First-principles data

When the reaction HCl* → Cl* + H* on Al/Cu-terminated θ-CuAl2(101) is calculated with optB88-vdW//rev-vdW-DF2 (remark: not checked against measurements), the reaction energy with each species adsorbed separately is -1.56 eV.
When the reaction O-Zr(NEtMe)3* + OH → O-Zr(NEtMe)2(NMeCHMe)* + H2O (hydrogen abstraction by a radical; following O-H* + Zr(NEtMe)4 → O-Zr(NEtMe)3* + HNEtMe; the grafted Zr is bonded to one O and one OH of the surface) on SiO2(101) (α-cristobalite, 4.9 single silanols/nm²) (A_cell = 1.63 nm²) is calculated with HSE06-D3(BJ)//r²SCAN+rVV10 (remark: not checked against measurements), the ΔE_rxn (separated reactants → separated products) is -1.30 eV.
We ran optB88-vdW//rev-vdW-DF2 on the reaction Al(CH3)2F* → Al(CH3)F* + CH3* on Al-terminated D0₂₃-ZrAl3(110) (remark: this method puts whole depositions too far uphill) and found that its reaction energy with each species adsorbed separately is -0.03 eV.
When the reaction Ti(NH3)CpCl* → Ti(NH2)CpCl* + H* on N/Ti-terminated TiN(100) is calculated with rev-vdW-DF2 (remark: this method puts whole depositions too far uphill), the reaction energy with each species adsorbed separately is -0.64 eV.
When RhO(CH2CHCH2)(a) → Rh(CH2CHCH2)(a) + O(a) on the Rh(100) facet is calculated with RPBE//rev-vdW-DF2 (remark: this method puts whole depositions too far uphill), the reaction energy with each species adsorbed separately is -0.18 eV.
When I elimination from adsorbed SiH2I2 to adsorbed SiH2I on Si-terminated NiSi2(111) already carrying 6.1 I/nm² (slab cell with a surface area of 1.15 nm²) is calculated with optB88-vdW//rev-vdW-DF2 (remark: not checked against measurements), the reaction energy with each species adsorbed separately is 0.15 eV.
When the reaction B-C + HBr → B-Br + H-C of one molecule with one B-C bond in SiBCN (amorphous, 8 at% H, model formula Si28B24N54C8H10) (at one 1.61 Å bond picked for a low transition state and for a low product, with the attacked B bonded to 2 N and 1 C, and the leaving C to 4 B at angles of 109°, 111° and 118° to the bond) is calculated with rev-vdW-DF2 on r²SCAN+rVV10 geometries (remark: the same calculation in r2SCAN+rVV10 missed its lab check on reaction energies; the glass is a bond-switching model; this glass's gap and easiest reactions may be those of defects), the energy of the product minus that of the free molecule plus the empty glass is -1.22 eV.
We ran rev-vdW-DF2 on splitting of CCCHCHCC* into CHCHCC* + C2* on the mixed silicon/titanium-terminated Ti5Si3(0001) surface (remark: not checked against measurements; the program warned about an electronic state; an adsorbed atom has sunk below the surface) and found that its reaction energy with each species adsorbed separately is -2.00 eV.
We ran HSE06-D3(BJ)//r²SCAN+rVV10 on the etch step (*Ge)(*GeH)GeH2 + H(g) → (*GeH)GeH3 + *Ge• (H• breaking the Ge-Ge back bond; once the site has reacted with 1 H2) on (110) surface of germanium with one H atop every top-layer Ge atom (1.36 nm² slab cell) (remark: not checked against measurements) and found that its energy of the product relative to the separated reactants is -1.33 eV.
We ran r²SCAN+rVV10//rev-vdW-DF2 on the reaction cyclo[CCCH2CH2CCH(O)CH2CH2]* → cyclo[CCCH2CH2CH(O)CCH2CH]* + H* on Ir(100) (remark: not checked against measurements) and found that its reaction energy with each species adsorbed separately is -0.31 eV.
When the reaction CH3CHCHC* → CH2CHCHC* + H* on Si-terminated HfSi(210) (axes b < c < a) is calculated with optB88-vdW//rev-vdW-DF2 (remark: not checked against measurements), the reaction energy with each species adsorbed separately is 0.31 eV.
When the H2O* + I* → HI* + OH* step on the (111) surface of Pt is calculated with RPBE//rev-vdW-DF2 (remark: not checked against measurements), the reaction energy with each species adsorbed separately is 2.18 eV.
We ran rev-vdW-DF2 on the dissociation of adsorbed SiH3CH3 into adsorbed SiH2CH3 and H on I-covered, Si-terminated tetragonal MoSi2(112) (5.6 I nm⁻²) (slab cell with a surface area of 1.24 nm²) (remark: not checked against measurements; the surface itself rearranges; the layer rearranges into a higher form than its reference, and a lower one may exist; the search may have missed a lower arrangement of the layer) and found that its reaction energy with each species adsorbed separately is 0.12 eV.
When the reaction Cl* + H* → HCl(g) (recombinative desorption) at two top atoms that face each other across a trough (In-Cl and P-H) on otherwise clean (110)-oriented InP surface (in-plane supercell area 1.47 nm²) is calculated with rev-vdW-DF2//r²SCAN+rVV10 (remark: not checked against measurements), the ΔE_rxn (separated products) is 1.23 eV, the energy change of reaction up to the adsorbed products is 0.95 eV and the desorption energy of the gas-phase product is 0.29 eV.
We ran r²SCAN+rVV10//rev-vdW-DF2 on CO2(a) → CO(a) + O(a) on the Al-terminated (10-11) face of Ni2Al3 (remark: not checked against measurements) and found that its reaction energy with each species adsorbed separately is -1.11 eV.
When MoO2Br2(a) → MoO2Br(a) + Br(a) on the Si-terminated (110) face of Mo5Si3 is calculated with optB88-vdW//rev-vdW-DF2 (remark: this method puts whole depositions too far uphill), the reaction energy with each species adsorbed separately is -0.81 eV.
When N2H4* → 2 NH2* on F-precovered Mo(321) (10.8 F/nm²) (slab cell with a surface area of 1.11 nm²) is calculated with r²SCAN+rVV10//rev-vdW-DF2 (remark: not checked against measurements; the layer rearranges into a higher form than its reference, and a lower one may exist), the reaction energy with each species adsorbed separately is -2.19 eV.
When the Langmuir–Hinshelwood step Ni(tmeda)(C2H5)Cl* + H* → Ni(tmeda)Cl* + C2H6* on Ni(111) (tmeda: tetramethylethylenediamine) is calculated with RPBE//rev-vdW-DF2 (remark: this method puts whole depositions too far uphill), the reaction energy with each species adsorbed separately is -1.65 eV.
When the reaction Co(EtCp)2* + O* → Co(cyclo[C(CHCH3)CHCHCHCH])(EtCp)* + OH* on Co(0001) is calculated with optB88-vdW//rev-vdW-DF2 (remark: this method puts whole depositions too far uphill; an adsorbate's ring lies on the surface, and has nearly left its metal), the reaction energy with each species adsorbed separately is -0.38 eV.
When the reaction Zn-O + NH3 → Zn-NH2 + H-O of one molecule with one Zn-O bond in amorphous InGaZnO4 (at one 1.97 Å bond picked as typical, with the attacked Zn bonded to 5 O, and the leaving O to 1 Ga, 1 Zn and 1 In at angles of 99° and 126° to the bond) is calculated with r²SCAN on r²SCAN+rVV10 geometries (remark: the same calculation in r2SCAN+rVV10 missed its lab check on reaction energies; a learned potential made the glass; other bonds change too; the search is unsure in glasses with a metal; the attacked bond doesn't fully break), the energy of the product minus that of the free molecule plus the empty glass is 1.71 eV.
We ran optB88-vdW//rev-vdW-DF2 on C2H2* dissociation to 2 CH* on the Al termination of NiAl(100) (remark: not checked against measurements) and found that its reaction energy with each species adsorbed separately is -0.15 eV.
We ran RPBE//r²SCAN+rVV10 on the reaction SiH2Cl* → SiHCl* + H* (decomposition of an adsorbed fragment; the group's H moves to a surface Si atom that is three or more bonds from its site, and its Si atom bonds to a surface C atom that is two bonds from its site) at the two atoms of one dimer (Si-SiH2Cl and Si-Cl) on otherwise bare Si(001)-2×1 with one C atom in the nearest like top site that isn't bonded to the site (in-plane supercell area 2.36 nm²) (remark: not checked against measurements; the reference surface relaxed to a lower form) and found that its energy of reaction is -0.14 eV and its ΔEr (product at best site found) is -0.68 eV.
When CH3OH* → CH2OH* + H* on Ru(10-15) at a p-cymene precoverage of 0.6 nm⁻² (1.69 nm² cell, cymene: p-cymene) is calculated with RPBE//rev-vdW-DF2 (remark: not checked against measurements; the search may have missed a lower arrangement of the layer), the reaction energy with each species adsorbed separately is -0.30 eV.
We ran optB88-vdW//rev-vdW-DF2 on the reaction acac* → CH3CCHC(CH3)O* + O* on Al/Ru-terminated RuAl(110) (acac: acetylacetonate) (remark: not checked against measurements) and found that its reaction energy with each species adsorbed separately is -0.53 eV.
When the reaction H2* → 2 H* on Ru/Si-terminated CsCl-type RuSi(110) precovered with 6.2 P per nm² (slab cell with a surface area of 0.97 nm²) is calculated with rev-vdW-DF2 (remark: not checked against measurements), the reaction energy with each species adsorbed separately is -0.04 eV.
We ran r²SCAN+rVV10 on the reaction B-O + HBr → B-Br + H-O of one molecule with one B-O bond in borophosphosilicate glass with three B and two P to 14 Si (modelled as Si28B6P4O75) (mean over 3 typical bonds) (remark: this method missed its lab check on reaction energies; the glass is a bond-switching model; at some sites the attacked bond doesn't fully break) and found that its energy of the product minus that of the free molecule plus the empty glass is 0.68 eV.
We ran HSE06-D3(BJ)//r²SCAN+rVV10 on the reaction O-H* + MgCp2 → O-Mg(C5H5)* + CpH (first ligand exchange) on hydroxylated wurtzite ZnO(10-10), with 3.0 terminal OH, 3.0 bridging OH and 3.0 H2O per nm² (1.34 nm² cell) (remark: not checked against measurements) and found that its energy of reaction from isolated reactants to isolated products, at the best site identified is -1.35 eV.
We ran r²SCAN+rVV10 on the reaction CH3* + H* → CH4(g) (recombinative desorption) at two top atoms that face each other across a trough (In-CH3 and As-H) on otherwise clean (110)-oriented InAs surface (in-plane supercell area 1.57 nm²) (remark: not checked against measurements) and found that its ΔE_rxn (separated products) is -0.81 eV, its energy change of reaction up to the adsorbed products is -1.01 eV and its desorption energy of the gas-phase product is 0.20 eV.
We ran optB88-vdW//rev-vdW-DF2 on the reaction HfHCp(NH)* → HfH(NH)* + (Cp)* on Hf/N-terminated HfN(100) (remark: this method puts whole depositions too far uphill) and found that its reaction energy with each species adsorbed separately is 0.90 eV.
When the reaction W-O + H2S → W-SH + H-O of one molecule with one W-O bond in amorphous WO3 (at one 1.81 Å bond picked as typical, with the attacked W bonded to 4 O, and the leaving O to 2 W at an angle of 124° to the bond) is calculated with r²SCAN on r²SCAN+rVV10 geometries (remark: the same calculation in r2SCAN+rVV10 missed its lab check on reaction energies; a learned potential made the glass; its cells are open ones, with large voids; the search is unsure in glasses with a metal; the attacked bond doesn't fully break), the energy of the product minus that of the free molecule plus the empty glass is 0.48 eV.
We ran RPBE//rev-vdW-DF2 on the reaction Al(Me-amd)Cl2* → AlCl2* + Me-amd* on Al/Cu-terminated η2-CuAl(001) (axes b < c < a) (Me-amd: N,N'-dimethylacetamidinate) (remark: this method puts whole depositions too far uphill) and found that its reaction energy with each species adsorbed separately is -0.04 eV.
When the reaction NH2(g) + H* → NH3(g) (abstraction by a radical) at a surface In atom on InN(0001):H (0.75 ML H coverage, 1.30 nm² surface cell) is calculated with HSE06-D3(BJ)//r²SCAN+rVV10 (remark: not checked against measurements; its electronic state is in doubt), the ΔE_rxn from the separated reactants to the separated products is -2.34 eV, the reaction energy from separated reactants to adsorbed products, before desorption is -3.86 eV and the desorption energy of the gas-phase product is 1.52 eV.